At the HSE06 ΔSCF level, an O atom (bonded to 1 H at 0.97 Å, 2 Zn at 1.97 to 2.00 Å and 1 In at 2.44 Å; bonded to the added H; 1.1 Å into the amorphous InGaZnO4 from the interface) at an O vacancy with added H (charge +3; 0.3 Å into the amorphous InGaZnO4 from the interface) in a stack of amorphous SiO2 on an amorphous InGaZnO4 substrate (structural model 2) (remark: atoms' shifts narrowly missed their lab check; one small model of the interface; includes a wider rearrangement of the stack; atoms move off their sites; the passivant doesn't stay bonded at the defect) shows an O 1s BE shift vs. the same atom without the defect of 3.57 eV.
At the one-shot HSE06 on r2SCAN+rVV10 orbitals and geometries level, a free-standing 6-cation-layer film of hexagonal P-3m1 La2O3 with (01-11) faces (peroxide-capped faces, 2 added O per face per 55 Å² cell, 2×1 periodicity, orientation indexed to a = 3.9 Å, b = 3.9 Å, c = 6.1 Å) (remark: not checked against measurements) shows a surface energy σ (mean of both faces, relative to the crystal and free O2 at 0 K) of 0.51 J m-2, a ΔE vs. bulk hexagonal (P-3m1) plus isolated O2 at 0 K of 145.1 meV per cation, a chemisorption energy per O from O2 as a peroxo species on the bare film (negative when favoured) of -0.280 eV and a shift in bulk-based ionization potential from the bare-slab value (averaged over both surfaces) of 0.94 eV.
At the HSE level, a Co_i center in corundum (Al2O3) (charge +1, spin 1, about S6 symmetry, nucleus: Al with 6 O at 1.84 to 2.01 Å and 1 Co at 2.18 Å, 2.18 Å from the atom with the most spin, mean of 2 alike) (remark: the isotropic part lacks core polarization) shows an aluminum-27 A-tensor principal value closest to zero of -16.0 MHz, an intermediate-magnitude principal value of the ²⁷Al hyperfine tensor of -18.8 MHz and a ²⁷Al principal hyperfine constant A_ii (largest in magnitude) of -18.8 MHz.
At the r2SCAN+rVV10 level, the etch step (*Ge)(*GeH)2GeF + F2(g) → (*GeH)2GeF2 + *GeF (F2 breaking the Ge-Ge back bond) on H-terminated Ge(110) (one H per surface Ge atom) (supercell cross-section 1.36 nm²) shows a Δμ per cell along the outward normal (final minus initial surface, any gaseous product removed) of -0.38 e Å.
According to ωB97M-V//r2SCAN+rVV10, ZrCl4 on the clean SrO-terminated tetragonal SrTiO3(001) surface (undissociated, 0.83 molecules/nm²) (remark: not checked against measurements; the real surface's reconstruction is left out; a bond of the surface opens) has an adsorption energy, defined as E(adsorbate/surface) − E(surface) − E(free adsorbate) of -4.80 eV.
According to r²SCAN, Ta-doped ZnO (P63mc, 6.25% of Zn sites substituted, 2.6×10²¹ cm⁻³) (periodic array of neutral dopants, undoped r2SCAN lattice, site symmetry 1, no SOC) (remark: not checked against measurements; the host is distorted throughout the cell; another form is close in energy, and other methods may prefer it; its carriers are neither clearly free nor bound; the conduction band edge is ill-defined) has a conduction band edge shift ΔE_c on doping (lowest split level) of -0.615 eV, a CB-edge spectral weight in the lowest split level of 60 %, a ΔE_C on doping, 2nd-lowest sublevel of the split edge of 1.254 eV and a spectral weight (split conduction band edge, 2nd-lowest level) of 25 %.
At the HSE level, a Zn atom (bonded to 3 O at 1.84 to 1.99 Å; 4.0 Å from the defect's centre; 0.4 Å into the amorphous InGaZnO4 from the interface) at N on O's site with added H (charge +5; spin moment 1 μB; 3.7 Å into the amorphous InGaZnO4 from the interface) in a stack of amorphous Al2O3 on amorphous InGaZnO4 (remark: one small model of the interface; includes a wider rearrangement of the stack; an unsure alignment; atoms move off their sites) shows a ground-state intrinsic atomic orbital charge q_IAO of Zn of 1.53 e.
At the LAK with a full core hole on r2SCAN geometries level, an O atom (of a hydroxyl; neighbours In at 2.10 Å (which has 5 O), Zn at 2.14 Å (4 O), Zn at 2.23 Å (4 O); H at 0.975 Å; 0.97 Å from the defect) at interstitial H (charge +1; as a hydroxyl; nearest metals Zn at 2.3 Å, Zn at 2.6 Å, In at 2.7 Å, Ga at 2.7 Å and Zn at 2.7 Å) in amorphous InGaZnO4 (cooled at 270 K/ps) (1 eV broadening, energy scale calibrated to ZnO's measured peak) (remark: not checked against measurements; a learned potential made the glass) shows a X-ray absorption cross section at the single peak of the oxygen K edge of 1.09 Mb.
At the harmonic transition-state theory on rev-vdW-DF2 level, the reaction AlI4* → AlI3* + I* on Al-terminated Al3Ti(110) (remark: this method missed its lab check on barriers; a pose with a barely broken bond is lower) shows a log10(k_1/s⁻¹), forward step, T = 200 °C of 7.2, a log10(k_1/s⁻¹), forward step, T = 300 °C of 8.1 and a log10(k_1/s⁻¹), forward step, T = 400 °C of 8.7.
According to CCSD(T)//ωB97X-D3(BJ), gaseous Fe(O2CH)2 (name: bis(formato)iron) (remark: not checked against measurements; spin-contaminated) has an electron affinity (vertical) of 0.36 eV.
At the r²SCAN level, the Ge_Zr-O_i complex in m-ZrO2 (net charge 0, oxygen site of coordination number 4, defect symmetry C1) (remark: the structure may be metastable in r2SCAN) shows a length of the defect's O-O bond of 1.430 angstrom and a total spin magnetic moment of 0 μ_B.
At the ωB97M-V/SMD//B3LYP-D4 level, the first intermediate in the aqueous cleavage of the Ti-O bond of Ti(OH)F2-OTi(OH)3 (a cluster model of TiO2) by F⁻ (3 further explicit waters, etchant at 1 mol/L, a path on which the metal first binds the new group; at this point: with the bond whole and a new group other than water on the metal) shows a Ti(central)–O(leaving) Wiberg index of 1.26, an intrinsic atomic orbital partial charge on the central titanium atom of 1.56 e and an IAO charge on the leaving O of -0.73 e.